* clean Si(001)-2×1, calculated in a cell of four dimers, reaction SiH2Cl2(g) → SiH2Cl* + Cl* (dissociative adsorption; the two halves go to facing atoms of two dimer rows) at whichever two nearby dimer atoms give the lowest path (bare Si and bare Si), 1.18 nm² cell: r²SCAN+rVV10 (remark: not checked against measurements) adsorption energy before reaction (negative if bound) -0.45 eV, reaction energy (from the separated reactants to the product, at the best site found) -2.38 eV
* amorphous SiO2 with 4.1 F per nm², ligand transfer F* + AlCl(CH3)2 → CH3* + AlFCl(CH3), which hands CH3 to a top Si atom (originally bonded to 3 O and 1 F), 1.45 nm² cell: HSE06-D3(BJ)//r²SCAN+rVV10 (remark: not checked against measurements; one patch of a glass that a learned potential made) adsorption energy before reaction (negative if bound) -0.83 eV, reaction energy (from the separated reactants to the separated products) -0.55 eV, reaction energy (from the separated reactants to the adsorbed products, before desorption) -1.26 eV, desorption energy of the gaseous product 0.70 eV